DFT results

## RuPBr (space group P-6m2), under 1.5 GPa pressure
DFT (LDA) results
remark: doubtful
cell volume per atom: 17.4 A^3/atom

## TiMoRu2N2 (space group P4mm)
DFT-r2SCAN results
DOS within ~0.2 eV of EF: 0.731 states/eV per atom

## Y2Ni8GaAl (space group Cmmm), -0.5% biaxial strain in the (010) plane
DFT-PBEsol results
cell volume per atom: 13.5 A^3/atom

## NiWMoAl (space group F-43m)
DFT-PBE results
remark: without LO-TO splitting
highest Γ-point phonon frequency: 293 1/cm

## Y2PCl3 (space group P4/mmm), +2% [110] uniaxial strain
DFT-PBEsol results
mean strain normal to the load axis: -0.446 %

## Bi2FeAlO6 (space group R3), applied [1-100]–[0001] shear of +2.25%
DFT-PBEsol results
maximum local spin moment: 3.949 μ_B
ΔE vs. the undeformed cell: 0.869 meV/atom
shear stress: 1.069 GPa

## Ni3Sn2Bi2 (space group Cm), under 9 GPa pressure
DFT-PBE results
DOS within ~0.2 eV of EF: 0.392 states/eV per atom

## Mg2Hg2TeSe3 (space group R3m)
DFT-PBEsol results
heat of formation: -0.61 eV per atom